Crystal, Space group, System, Theory, Result
In2SeS, "P-6m2, no. 187", -0.5% [11-20] uniaxial strain, PET-OMAD-S+D3(BJ) (machine-learned potential), "E_strain 0.139 meV/atom; uniaxial stress (+ tensile, − compressive) -0.323 GPa"
MoWRe2O12, "P4mm, no. 99", "+1.6% (001) biaxial strain, out-of-plane dimension fixed", CHGNet 0.3.0 (machine-learned potential), E_strain 11.06 meV/atom; avg. in-plane stress (+ = tension) 7.722 GPa